{"formula": "monoclinic gold monosulfide", "sg": "#12", "case": "T/K = 600", "xc": "r2SCAN+rVV10", "50% quantile of the κ_L-weighted phonon frequency distribution for a 100 nm grain size [cm⁻¹]": 93, "90% quantile of the κ_L-weighted phonon frequency distribution for a 100 nm grain size [cm⁻¹]": 140}
{"formula": "cubic Nb3Te", "sg": "#223", "case": "Te 3d5/2 core level", "xc": "HSE06", "Fermi-referenced E_B [eV]": 571.44}
{"formula": "orthorhombic BiSrO2I", "sg": "#63", "case": "electrons", "xc": "HSE06 + spin-orbit coupling", "absolute Seebeck coefficient S(T = 600 K) at doping level N = 1e+18 cm⁻³ [μV/K]": -642, "absolute Seebeck coefficient S(T = 600 K) at doping level N = 1e+19 cm⁻³ [μV/K]": -444, "absolute Seebeck coefficient S(T = 600 K) at doping level N = 1e+20 cm⁻³ [μV/K]": -246, "absolute Seebeck coefficient S(T = 600 K) at doping level N = 1e+21 cm⁻³ [μV/K]": -69}
{"formula": "tetragonal Zn3MgS4", "sg": "#121", "case": "T/K = 300", "xc": "r2SCAN", "κ_L,a [W/m-K]": 19, "κ_L along b [W/m-K]": 19, "c-axis phonon thermal conductivity k_ph [W/m-K]": 19}
{"formula": "rhombohedral ScGaB2O6", "sg": "#148", "xc": "r2SCAN", "Sc-projected mean phonon frequency [cm⁻¹]": 269, "Ga-projected mean phonon frequency [cm⁻¹]": 227, "B-projected mean phonon frequency [cm⁻¹]": 901, "O-projected mean phonon frequency [cm⁻¹]": 531}
{"formula": "CrSi2-type niobium digermanide", "case": "T/K = 600", "xc": "r2SCAN", "remark": "metallic, and in good metals electrons carry most of the heat; by r2SCAN, their part is 13 W/(m K) at 300 K; the lattice part leaves out scattering by electrons, so may be too high", "lattice thermal conductivity (k_L) [W/m-K]": 4.9, "isotopically pure lattice thermal conductivity [W/m-K]": 5.1, "lattice thermal conductivity of a polycrystal with 100 nm grains [W/m-K]": 3.7, "phonon thermal diffusivity [mm²/s]": 1.9, "isochoric heat capacity per unit volume [MJ/(m³ K)]": 2.52, "anharmonic phonon linewidth as a percentage of phonon frequency (weighted by heat capacity)": 0.96}
{"formula": "orthorhombic CdHgSe2", "sg": "#31", "xc": "HSE06 + spin-orbit coupling", "intrinsic Seebeck coefficient along the c axis at 300 K [μV/K]": -852, "intrinsic Seebeck coefficient along the c axis at 600 K [μV/K]": -418, "intrinsic Seebeck coefficient along the c axis at 900 K [μV/K]": -278}
{"formula": "MgGaAlS4", "sg": "I-4", "xc": "r2SCAN", "11 component of the elastic stiffness tensor in Voigt notation [GPa]": 64.7, "12 component of the elastic stiffness tensor in Voigt notation [GPa]": 29.0, "13 component of the elastic stiffness tensor in Voigt notation [GPa]": 38.1, "33 component of the elastic stiffness tensor in Voigt notation [GPa]": 62.0, "44 component of the elastic stiffness tensor in Voigt notation [GPa]": 37.5, "66 component of the elastic stiffness tensor in Voigt notation [GPa]": 31.0}